Calculated properties

We ran rMS-RPBEl on Sn substituting for Si (9-fold site) in ScRuSi in P-62m (1 in 9) (remark: doubtful: it includes the strain energy of another functional's geometry) and found that its energy of substitution is 0.96 eV.

We ran SCAN+rVV10 on Pb_Mn in Na₃Mn₂SbO₆ in C2/m (1/6 substitution) (remark: doubtful: it includes the strain energy of another functional's geometry) and found that its energy of substitution is 3.20 eV.

We ran BEEF-vdW on Sb substituting for Se in KNa4CuO2Se in P4/mmm (1 in 4) and found that its energy of substitution is 2.89 eV.

We ran r2SCAN on Pb substituting for In (site 2 of 4) in In4NAs3 in P21 (1 in 16) and found that its energy of substitution is 0.50 eV.

When Er substituting for Al in In3Ga2AlAs6 in Pm (1 in 4) is calculated with PBEsol, the energy of substitution is -0.29 eV.

We ran rev-vdW-DF2 on Ge_Te in PtTe in R-3m (1/14 substitution) (remark: doubtful: it includes the strain energy of another functional's geometry) and found that its energy of substitution is 0.23 eV.

When La_Y in YAuO₂ in P6₃/mmc (1/8 substitution) is calculated with PBEsol, the energy of substitution is 0.53 eV.

We ran r²SCAN+SOC on Sn_In in In₂Al₃Sb₅ in Cm (1/6 substitution) (remark: doubtful: it includes the strain energy of another functional's geometry) and found that its energy of substitution is 1.25 eV.